Simulation summary

| Compound | Space group | Case | Method | Result |
|---|---|---|---|---|
| Ti$_{3}$Te$_{2}$S$_{4}$ | P$\bar{3}$m1 | - | r2SCAN+rVV10 | volume 21.6 Å3/atom |
| MnPd$_{5}$Cd$_{4}$ (20$\bar{1}$) | P2/m | - | r2SCAN | r2SCAN E$_{ads}$(H$_{2}$S, molecular) -0.42 eV |
| LaY$_{3}$O$_{6}$ | R3 | - | r2SCAN | shear modulus 59 GPa; modulus of elasticity in tension 155 GPa |
| NaBa$_{2}$Ca$_{2}$B$_{3}$N$_{6}$ | C2/m | - | HSE06 | calculated smallest direct gap 3.62 eV; calculated band gap in the presence of spin-orbit coupling 3.46 eV |
| CsThCuPo3 | P21/m | - | r2SCAN+rVV10 | enthalpy of formation -0.87 eV per atom |
| La$_{3}$SnN | P6$_{3}$/mmc | - | r2SCAN | calculated VBM–CBM gap 0.00 eV |
| Cu$_{2}$BeSiS$_{4}$ (001) | I$\bar{4}$2m | - | r2SCAN | surface energy per unit area 0.69 J m⁻² |
| PtIn (210) | P2$_{1}$3 | - | r2SCAN | work function Φ 4.47 eV |
| K3Mo4O12 | R-3 | - | HSE06 | volume 19.1 Å3/atom |
| PdSnTe$_{3}$ | Pnma | - | r2SCAN+rVV10 | calculated VBM–CBM gap 0.00 eV |
| Be$_{3}$TaN$_{3}$ | P6$_{3}$/mmc | neutral N monovacancy | r2SCAN | vacancy-induced Δμ$_{tot}$ 1 μ_B |
| NaMg2Hf2Ta | P-6m2 | - | r2SCAN | net spin moment 0.00 μB per atom |
| ordered Mg$_{0.75}$Cd$_{0.25}$VF$_{4}$ (110) | Cmmm | - | r2SCAN+U | surface energy per unit area 0.86 J m⁻² |
| PtGeSe$_{4}$ | P2/m | neutral Se monovacancy | r2SCAN+D4 | vacancy-induced Δμ$_{tot}$ 0.00 μ_B |
| Tl$_{4}$Ru$_{4}$O$_{13}$ | Pmma | - | r2SCAN | incompressibility 150 GPa |
| Hg$_{3}$BeSe$_{4}$ | I$\bar{4}$2m | - | the study of doping limits (r2SCAN+rVV10, against HSE06's band edges) | n-type doping limit below the conduction band minimum -0.34 eV; E$_{F}$ − E$_{V}$ at the p-type doping limit -0.15 eV |